DFT results

A Ga atom (bonded to 4 O; 2.85 Å from the defect) at interstitial H (charge +1; as a hydroxyl; nearest metals Ga at 2.3 Å, Ga at 2.6 Å, Ga at 2.8 Å, Ga at 2.8 Å and Ga at 2.8 Å) in amorphous InGaO_x (In/Ga = 1/5) was studied in HSE06 on r2SCAN geometries (remark: such values missed their lab check; a learned potential made the glass), where its ⁷¹Ga NMR quadrupolar coupling parameter C_Q equals -12.6 MHz.
Within HSE06 on r2SCAN geometries, a Ga atom (neighbours O at 1.87, 1.88, 1.91, 1.94 and 2.30 Å; nearest metal Zn at 2.98 Å; 2.84 Å from the defect) at interstitial H (charge +1; as a hydroxyl; nearest metals Ga at 2.3 Å, In at 2.5 Å, In at 2.5 Å, Ga at 2.6 Å and Ga at 2.8 Å) in amorphous mixed oxide of indium, gallium and zinc in the atomic proportions 1:4:1 (remark: such values missed their lab check; a learned potential made the glass) is found to have a ⁷¹Ga NMR quadrupolar coupling parameter C_Q of -18.9 MHz and a η (EFG) of 0.35.
A Ga atom (bonded to 4 O; 3.52 Å from the defect) at an O vacancy (charge 0; the missing O was bonded to 1 In and 2 Ga; nearest metals Ga at 1.2 Å, In at 2.2 Å, Ga at 2.6 Å, Ga at 2.8 Å and Ga at 3.5 Å) in amorphous InGaO_x (In/Ga = 1/2) was studied in HSE06 on r2SCAN geometries (remark: such values missed their lab check; a learned potential made the glass), where its ⁷¹Ga NMR quadrupolar coupling parameter C_Q equals 28.3 MHz.
A Ga atom (bonded to 4 O at 1.83 to 1.86 Å) in amorphous GaZnO_x (Ga/Zn = 5/1) (non-defective cell, melt-quench realization 4) was studied in r2SCAN with semicore states (remark: such values missed their lab check; a learned potential made the glass), where its ⁷¹Ga NMR quadrupolar coupling parameter C_Q equals 9.8 MHz.
A Ga atom (neighbours O at 1.85, 1.87 and 1.91 Å; H at 1.54 Å; nearest metal Ga at 3.02 Å; 1.54 Å from the defect) at interstitial H (charge -1; as H on metal; nearest metals Ga at 1.5 Å, Ga at 2.2 Å, Ga at 2.7 Å, Ga at 2.8 Å and Ga at 2.9 Å) in non-crystalline Ga2O3 was studied in HSE06 on r2SCAN geometries (remark: such values missed their lab check; a learned potential made the glass; usually not the lowest form at this charge), where its ⁷¹Ga NMR quadrupolar coupling parameter C_Q equals 23.8 MHz and its η (EFG) equals 0.82.
A Ga atom (bonded to 4 O; 3.07 Å from the defect) (the higher in coupling of 2 such) at an O vacancy (charge +2; the missing O was bonded to 2 Ga and 1 Zn; nearest metals Ga at 1.8 Å, Zn at 2.3 Å, Ga at 2.4 Å, Ga at 3.1 Å and Ga at 3.1 Å) in amorphous GaZnO_x (Ga/Zn = 2/1) was studied in HSE06 on r2SCAN geometries (remark: such values missed their lab check; a learned potential made the glass; the sign means little, as η is near 1), where its ⁷¹Ga NMR quadrupolar coupling parameter C_Q equals -8.7 MHz.